We ran DFT-PBEsol on an ultrathin sheet of In6Te3SeS2 and found that its mixing enthalpy ΔH_mix with respect to In2TeSe and In2TeS in the same 2D structure is -0.883 meV/atom.